PBEsol+DMFT predicts that Cr(V) in WVS₄ (P3̄m1, #164) (1-in-6 replacement) has a largest persistent d-electron local moment in the paramagnet of 1.262 μB and a max. d-shell μ_inst of 2.244 μB. PBEsol+DMFT predicts that a neutral Mn vacancy in MnPdP (P-62m) (27-atom cell) has a largest persistent d-electron local moment in the paramagnet of 2.479 μB and a max. d-shell μ_inst of 2.903 μB. PBEsol+DMFT gives BaSr₂RuSb₂O₆ (P3m1, #156) a largest persistent d-electron local moment in the paramagnet of 0.051 μB, a max. d-shell μ_inst of 1.016 μB and a mass enhancement factor of 1.039. PBEsol+DMFT gives a (112̄0) slab of FeIr₂Pd (R3̄m, #166) (5.4 Å thick film) a largest persistent d-electron local moment in the paramagnet of 2.442 μB and a max. d-shell μ_inst of 2.741 μB. PBEsol+DMFT predicts that a neutral Y-on-Mn antisite in YMnCo4 (F-43m) (24-atom cell) has a largest persistent d-electron local moment in the paramagnet of 3.793 μB and a max. d-shell μ_inst of 3.901 μB. PBEsol+DMFT predicts that VIn₇Se₈ (Pm, #6) (intermediate defect pair) has a largest persistent d-electron local moment in the paramagnet of 2.254 μB and a max. d-shell μ_inst of 2.576 μB. PBEsol+DMFT gives Si substituting for Al (site 1 of 2) in MgFeRh4Al2 (P4/mmm) (1 in 8) a largest persistent d-electron local moment in the paramagnet of 2.982 μB and a max. d-shell μ_inst of 3.114 μB. PBEsol+DMFT gives a (010) slab of triiron boride (Pnma, #62) (9.8 Å thick film) a largest persistent d-electron local moment in the paramagnet of 2.307 μB and a max. d-shell μ_inst of 2.606 μB. PBEsol+DMFT gives neutral W(Mo) in WMoCrC₃ (P3m1, #156) (calculated in a cell of 24 atoms) a largest persistent d-electron local moment in the paramagnet of 0.082 μB and a max. d-shell μ_inst of 1.851 μB. PBEsol+DMFT predicts that neutral V(Ba) in BaMnIrAs₂ (I4̄m2, #119) (calculated in a cell of 25 atoms) (remark: not the ground state) has a largest persistent d-electron local moment in the paramagnet of 2.710 μB and a max. d-shell μ_inst of 3.116 μB. PBEsol+DMFT predicts that MnP-type vanadium monosulfide has a largest persistent d-electron local moment in the paramagnet of 0.454 μB, a max. d-shell μ_inst of 1.906 μB and a mass enhancement factor of 1.546. PBEsol+DMFT gives Co(Ag) in RbKAg₂Te₂ (P3̄m1, #164) (1-in-8 replacement) a largest persistent d-electron local moment in the paramagnet of 1.938 μB and a max. d-shell μ_inst of 1.979 μB.